At the r2SCAN+rVV10 level, CaSn$_{2}$O$_{3}$ (calcium tin oxide) in Pnma shows a theoretical band gap of 1.68 eV. At the an optimally tuned hybrid (PBE-based, with a spin-orbit correction) level, TlBSe$_{3}$ in Cc shows a theoretical excess of the least direct gap over the band gap, by the optimally tuned hybrid of 0.53 eV. At the Boltzmann equation in r2SCAN+U level, Sr$_{2}$VO(PO$_{4}$)$_{2}$ in Cc shows a share of the lattice thermal conductivity that is tunnelling between modes at 300 K by the Boltzmann equation in r2SCAN+U of 24.59 % and a mean width of the phonons, as a share of their frequency, at 300 K by the Boltzmann equation in r2SCAN+U of 2.78 %. According to phonons alone in r2SCAN, at 300 K, MgNi$_{3}$Si$_{2}$ (magnesium nickel silicide) in P6$_{3}$/mmc has a mean free path of electrons at 300 K in r2SCAN of 11.5 nm. At the DFT-r2SCAN level, Cu$_{3}$AsSeS$_{3}$ in Cm shows a formation energy of -0.26 eV per atom. At the DFT-r2SCAN level, MgRhP (magnesium rhodium phosphide) in P-62m shows a formation energy of -0.81 eV per atom. At the r2SCAN, with independent particles level, 3R-calcium disilicide shows a film's extinction coefficient k at 365 nm of 2.43 and a film's refractive index n at 365 nm of 3.13. At the revTPSS level, Sc$_{6}$HO in P-31c shows a formation energy of -0.88 eV per atom.